Q: What does rev-vdW-DF2 give for the band of the O-H stretch of weakly hydrogen-bonded OH bonded to In and Si (one mode per cell) at the reacting site after the step O-SiMe3* + InMe3 → O-InMe2* + SiMe4 (earlier: SiMe3(NMe2) binds at O-H and loses NMe2 as HNMe2) on alpha-cristobalite SiO$_2$ (101) surface carrying 4.9 × 10¹⁴ single silanols/cm² (supercell cross-section 1.6 nm²) (remark: not checked against measurements; the product may have lower forms)?
A: The infrared intensity (per cell, field normal to the surface) is 1.0 km/mol.

Q: What does GGA-PBEsol give for the band of the antisymmetric deformation of CH3 bonded to C (mixed with the antisymmetric deformation of CH3 bonded to N; scissor of CH2 bonded to C and N; 7 modes per cell) at the reacting site after the step N-H* + Hf(NEtMe)4 → N-Hf(NEtMe)3* + HNEtMe on Si(100)-(2×1), with one NH2 and one H on each dimer, and every NH2 on the same side of the row (1.2 nm² cell) (remark: not checked against measurements; the product may have lower forms; rough, from few k-points)?
A: The infrared intensity (per cell, summed over both in-plane directions) is 45 km/mol.

Task: estimate the GGA-PBEsol result for the band of the rock of SiH3 bonded to N (mixed with the bend of NH bonded to two Si; one mode per cell) at the reacting site after the step N-H* + SiH3(NiPr2) → N-SiH3* + HNiPr2 on β-Si$_3$N$_4$(0001) functionalized with NH$_2$ at 6.0/nm² and NH at 6.0/nm² (supercell cross-section 1.5 nm²) (remark: not checked against measurements; the product may have lower forms).
Answer: infrared intensity (per cell, field normal to the surface) 0.0 km/mol

Q: What does r2SCAN+rVV10 give for the band of the bend of CH bonded to two C and Pt (mixed with the C-C stretch of CH bonded to two C and Pt; the highest in wavenumber of 4 such; one mode per cell) at the reacting site after the step Pt(MeCp)Me3 → C9H15Pt* + H* (Pt(MeCp)Me3 dissociates at a C-H bond of the ring's methyl) on bare Ir(111) surface (supercell cross-section 1.0 nm²) (remark: not checked against measurements; the product may have lower forms)?
A: The infrared intensity (per cell, field normal to the surface) is 0.0 km/mol.

Task: estimate the GGA-PBEsol result for the band of the rock of CH3 bonded to Ga (2 modes per cell) at the reacting site after the step AlMe2* → AlMe* + Me* (earlier: AlMe3 monomer dissociates at its bond to Me) on bare a-InGaZnO$_4$ (supercell cross-section 1.2 nm²) (remark: not checked against measurements; one small patch, and a learned potential made the glass; the product may have lower forms).
Answer: infrared intensity (per cell, field normal to the surface) 2.0 km/mol

Task: estimate the r2SCAN+rVV10 result for the band of the umbrella of CH3 bonded to N (mixed with the antisymmetric deformation of CH3 bonded to Mo and Si; 2 modes per cell) at the reacting site after the step SiMe3(NMe2) → SiMe3* + NMe2* on bare Mo(110) surface (supercell cross-section 1.1 nm²) (remark: not checked against measurements; the product may have lower forms).
Answer: infrared intensity (per cell, field normal to the surface) 0.3 km/mol

Task: estimate the r2SCAN+rVV10 result for the band of the bend of OH bonded to two Hf (the highest in wavenumber of 4 such; one mode per cell) at the reacting site after the step O-H* + SiH3(NSi2H6) → O-SiH3* + disilazane on hydroxylated monoclinic HfO2(-111), with 2.3 terminal OH and 2.3 bridging OH per nm² (1.3 nm² cell) (remark: not checked against measurements; the product may have lower forms).
Answer: infrared intensity (per cell, field normal to the surface) 1.7 km/mol

Q: What does GGA-PBEsol give for the band of the antisymmetric Al-O stretch of OH bonded to two Al (one mode per cell) at the reacting site after the step O-H* + O-HfCl3* → (O)2HfCl2* + HCl (earlier: HfCl4 binds at O-H and loses Cl as HCl) on (0001)-oriented α-Al$_2$O$_3$ with a hydroxylated surface (15.3 bridging OH sites/nm²) (supercell cross-section 1.4 nm²) (remark: not checked against measurements; the product may have lower forms; less sure, as it couples to atoms that were held)?
A: The infrared intensity (per cell, field normal to the surface) is 5.2 km/mol.